Computed values

- V2Ir3Al(110) slab (P4/mmm, No. 123), 3.9 Å film: HSE06 (remark: doubtful: it includes the strain energy of another functional's geometry) surface energy γ 2.97 J m-2